Computed values

[HSE06 ΔSCF on r2SCAN geometries] monoclinic hafnium oxide, oxygen vacancy neighboring a fluorine atom occupying an oxygen lattice site (V_O–F_O), charge +1, on the O site with 4 Hf at 2.14 to 2.25 Å and the O site with 3 Hf at 2.04 to 2.14 Å, atom: Hf with 5 O at 2.04 to 2.19 Å and 1 F at 2.15 Å, 2.1 Å from the defect (remark: such values missed their lab check, which had only other elements; the frozen core may make Hf's shifts 10 to 20% too large): binding-energy shift of the Hf 4f photoemission peak from its position in the defect-free material = -0.12 eV
[PBEsol ΔSCF on HSE06 geometries] orthorhombic Hf0.5Zr0.5O2(100) on amorphous SiO2, Hf atom (bonded to 6 O at 1.99 to 2.30 Å and 1 Hf at 3.52 Å; 2.1 Å from the defect's centre; 4.0 Å into the orthorhombic Hf0.5Zr0.5O2 from the interface) at an O vacancy (charge -2; 5.7 Å into the orthorhombic Hf0.5Zr0.5O2 from the interface) in a stack (remark: atoms' shifts narrowly missed their lab check; one small model of the interface; the alloy is an ordered stand-in; the frozen core made Hf's shifts 21% too large in test molecules): Hf 4f core-level shift (CLS) referenced to the same atom in the defect-free cell = -1.12 eV, Hf 4f ΔBE, initial-state part (with defect minus without, same atom) = -0.57 eV, core-hole screening contribution to the Hf 4f shift with respect to the same atom in the absence of the defect = -0.55 eV
[PBEsol ΔSCF on r2SCAN geometries] TiN(001)/a-HfO₂/TiN(001) MIM structure, Hf atom (bonded to 7 O at 2.08 to 2.83 Å; 2.3 Å from the defect's centre; 3.0 Å into the amorphous HfO2 from the electrode's outer plane) at an O vacancy (4.3 Å into the amorphous HfO2 from the electrode's outer plane) in a stack (remark: atoms' shifts narrowly missed their lab check; one small model of the interface; the stack has a lower, rebuilt form; without the defect, a final state screened by an electron from the metal, up to 1 eV under the poorly screened one; a final state screened by an electron from the metal, up to 1 eV under the poorly screened one; the frozen core made Hf's shifts 21% too large in test molecules): Hf 4f core-level shift (CLS) referenced to the same atom in the defect-free cell = -0.27 eV, Hf 4f ΔBE, initial-state part (with defect minus without, same atom) = -0.21 eV, core-hole screening contribution to the Hf 4f shift with respect to the same atom in the absence of the defect = -0.06 eV
[PBEsol ΔSCF on r2SCAN geometries] ordered Hf₀.₅Zr₀.₅O₂ (Pc), hydrogen at an interstitial site neighboring an oxygen vacancy (Hᵢ–V_O), polar orthorhombic phase, Hf and Zr in alternate (001) planes, charge +1, on the O site with 2 Hf at 2.04 to 2.14 Å and 1 Zr at 2.17 Å, atom: Hf with 1 H at 2.10 Å and 6 O at 2.10 to 2.20 Å, 2.1 Å from the defect (remark: such values missed their lab check, which had only other elements; the H fills the vacancy; the frozen core may make Hf's shifts 10 to 20% too large): binding-energy shift of the Hf 4f photoemission peak from its position in the defect-free material = 0.29 eV
[r2SCAN ΔSCF on HSE06+D3(BJ) geometries] a-HfO₂/ML-WSe₂, Hf atom (bonded to 6 O at 1.98 to 2.32 Å; 4.9 Å into the amorphous HfO2 from the interface) in a stack (remark: atoms' shifts narrowly missed their lab check; one small model of the interface; the frozen core made Hf's shifts 21% too large in test molecules): ΔBE(Hf 4f) vs. the amorphous HfO₂ interior mean = -0.33 eV
[HSE06 ΔSCF] amorphous HfO₂/amorphous InGaZn₄O₇ heterostructure, Hf atom (bonded to 5 O at 2.02 to 2.17 Å and 1 H at 2.24 Å; bonded to the added H; 0.3 Å into the amorphous HfO2 from the interface) at an O vacancy with added 2 H (charge +2; 0.1 Å into the amorphous InGaZn4O7 from the interface) in a stack (remark: atoms' shifts narrowly missed their lab check; one small model of the interface; includes a wider rearrangement of the stack; the frozen core made Hf's shifts 21% too large in test molecules): Hf 4f core-level shift (CLS) referenced to the same atom in the defect-free cell = 0.38 eV
[r2SCAN ΔSCF] β-silicon nitride (P6₃/m), nitrogen vacancy neighboring a hafnium atom occupying a silicon lattice site (V_N–Hf_Si), charge +1, on the N site with 3 Si at 1.73 Å, atom: Hf with 4 N at 1.98 to 2.67 Å, part of the defect (remark: such values missed their lab check, which had only other elements; the frozen core may make Hf's shifts 10 to 20% too large): Hf 4f BE shift referenced to the hafnium-on-silicon defect with charge 0 = 1.08 eV, initial-state term of ΔEB(Hf 4f) (reference: Hf on the Si site, defect charge 0) = 1.33 eV, core-hole screening contribution to the Hf 4f binding-energy shift with respect to substitutional Hf_Si with charge 0 = -0.25 eV
[HSE06 ΔSCF] amorphous HfO₂/amorphous SiO₂ heterostructure, Hf atom (bonded to 7 O at 2.04 to 2.25 Å; 6.1 Å into the amorphous HfO2 from the interface) in a stack (remark: atoms' shifts narrowly missed their lab check; one small model of the interface; the frozen core made Hf's shifts 21% too large in test molecules): ΔBE(Hf 4f) vs. the amorphous HfO₂ interior mean = -0.04 eV
[LAK ΔSCF on r2SCAN geometries] monoclinic HfO₂(010) sandwiched between W(110) electrodes with 5.6 additional O atoms/nm², Hf atom (bonded to 7 O at 2.00 to 2.30 Å; bonded to the added O; 2.7 Å into the monoclinic HfO2(010) from the electrode's outer plane) at interstitial O (1.5 Å into the monoclinic HfO2(010) from the electrode's outer plane) in a stack (remark: atoms' shifts narrowly missed their lab check; one small model of the interface; without the defect, a final state screened by an electron from the metal, up to 1 eV under the poorly screened one; a final state screened by an electron from the metal, up to 1 eV under the poorly screened one; the frozen core made Hf's shifts 21% too large in test molecules): Hf 4f core-level shift (CLS) referenced to the same atom in the defect-free cell = 0.02 eV
[HSE06 ΔSCF on r2SCAN geometries] IGZO (InGaZnO₄) (P2/m), hafnium atom occupying an indium lattice site (Hf_In), Ga and Zn ordered in rows, charge +1, on the In site with 6 O at 2.17 to 2.23 Å, atom: Hf with 7 O at 2.07 to 2.33 Å, part of the defect (remark: such values missed their lab check, which had only other elements; the frozen core may make Hf's shifts 10 to 20% too large): Hf 4f BE shift referenced to the hafnium-on-gallium defect with charge +1 = 0.35 eV
[HSE06 ΔSCF] amorphous HfO2 on amorphous Al2O3, Hf atom (bonded to 6 O at 1.90 to 2.28 Å; 2.0 Å from the defect's centre; 0.4 Å into the amorphous HfO2 from the interface) at an O vacancy (charge +2; 0.5 Å into the amorphous Al2O3 from the interface) in a stack (remark: atoms' shifts narrowly missed their lab check; one small model of the interface; includes a wider rearrangement of the stack; the frozen core made Hf's shifts 21% too large in test molecules): Hf 4f core-level shift (CLS) referenced to the same atom in the defect-free cell = 0.01 eV
[r2SCAN ΔSCF on HSE06 geometries] amorphous HfO2 on amorphous In2O3, Hf atom (bonded to 6 O at 2.04 to 2.33 Å; 1.9 Å from the defect's centre; 0.4 Å into the amorphous HfO2 from the interface) at an O vacancy with added 2 H (charge +4; 0.3 Å into the amorphous In2O3 from the interface) in a stack (remark: atoms' shifts narrowly missed their lab check; one small model of the interface; includes a wider rearrangement of the stack; atoms move off their sites; the passivant doesn't stay bonded at the defect; the frozen core made Hf's shifts 21% too large in test molecules): Hf 4f CLS vs. mean BE inside defect-free a-HfO₂ = 0.40 eV
[PBEsol ΔSCF on HSE06 geometries] amorphous HfO₂/amorphous In₃GaZn₂O₈ heterostructure, Hf atom (bonded to 7 O at 2.05 to 2.37 Å; 1.4 Å into the amorphous HfO2 from the interface) in a stack (remark: atoms' shifts narrowly missed their lab check; one small model of the interface; the frozen core made Hf's shifts 21% too large in test molecules): ΔBE(Hf 4f) vs. the amorphous HfO₂ interior mean = 0.17 eV, initial-state Hf 4f CLS (vs. a-HfO₂ interior average) = 0.17 eV, Hf 4f binding-energy shift due to final-state effects (reference: average line inside the amorphous HfO₂ film) = 0.00 eV
[r2SCAN ΔSCF on HSE06+D3(BJ) geometries] amorphous HfO2 on monolayer MoS2, Hf atom (bonded to 5 O at 1.96 to 2.11 Å; 3.3 Å from the defect's centre; 2.1 Å into the amorphous HfO2 from the interface) at an O dangling bond (backed by one Hf) (charge +1; 2.4 Å into the amorphous HfO2 from the interface) in a stack (remark: atoms' shifts narrowly missed their lab check; one small model of the interface; atoms move off their sites; the frozen core made Hf's shifts 21% too large in test molecules): Hf 4f CLS vs. mean BE inside defect-free a-HfO₂ = -0.18 eV